dysprosium platinum arsenide (DyPtAs) in P63/mmc, hexagonal
functional: r2SCAN
Im ε_inter at ħω = 3 eV: 12
Im ε_inter at ħω = 5 eV: 8.9

cesium copper tin fluoride (Cs2Cu3SnF12) in R-3m, rhombohedral
functional: r2SCAN
effective mass of conduction electrons within the a–b plane: 2.6 m₀

Al2CdO6Te in C2/c, monoclinic
functional: r2SCAN
average QTAIM atomic volume of Cd: 14.1 Å³
average QTAIM atomic volume of Al: 3.6 Å³
average QTAIM atomic volume of Te: 15.5 Å³
average QTAIM atomic volume of O: 15.0 Å³

strontium magnesium chromium oxide (SrMg30CrO32) in P4/mmm, tetragonal
functional: r²SCAN+U shifted to the HSE06 gap
calculated onset energy in excess of the band gap E_g: 3.96 eV
energy at which direct absorption first reaches 10 per micrometre: 6.91 eV
direct-transition absorption coefficient α(589 nm): 0.00 per μm
maximum theoretical PV efficiency for a 0.5-micrometer-thick absorber (direct absorption only): 0.5 %

intermetallic Ba2Ag5Al5 in Amm2, orthorhombic
functional: r2SCAN
width of the energy range where the principal components of Re ε differ in sign: 0.00 eV
average imaginary part of the interband relative permittivity (800–2500 nm): 35

Mg5AuIn4 in P4/mmm
functional: r2SCAN
formation enthalpy: -0.2 eV/atom

neodymium manganese germanide (NdMn2Ge2) in I4/mmm, tetragonal
functional: r2SCAN
remark: metallic, and in good metals electrons carry most of the heat
ratio of bulk to shear moduli (K/G): 1.49
v_l: 4.74 km s⁻¹
transverse acoustic velocity: 2.82 km s⁻¹
mean sound velocity v_m: 3.13 km s⁻¹
Debye temperature (Θ_D): 349 K
minimum lattice thermal conductivity: 0.81 W m⁻¹ K⁻¹

C4H3KN2O4 in C2/c, monoclinic
functional: r²SCAN+rVV10
modulus of elasticity in shear: 6.4 GPa
modulus of elasticity in tension: 17.1 GPa
Poisson's ratio (μ): 0.34
mass per unit volume: 1.95 g/cm3
bulk modulus (K): 15.5 GPa
universal anisotropy index A^U: 7.2

intermetallic HfTi4Rh in C2/m, monoclinic
functional: r2SCAN
DOS(E_F) (with SOC): 0.81 per eV per atom
cohesion energy calculated with SO coupling: 5.29 eV/atom

copper gallium selenide (CuGa2Se4) in P-42m, tetragonal
functional: r2SCAN
colour parameter L*: 48
redness (a*): 0.00
CIELAB b*: -10
colour coordinate C* (CIELAB): 10

intermetallic Li3Ga2 in R-3m, rhombohedral
functional: r2SCAN
R(450 nm): 52 %
R(550 nm): 48 %
R(633 nm): 43 %
R(650 nm): 42 %

intermetallic NiCu4Au in C2/m, monoclinic
functional: r2SCAN
colour parameter L*: 84
redness (a*): 0.00
CIELAB b*: 6
colour coordinate C* (CIELAB): 6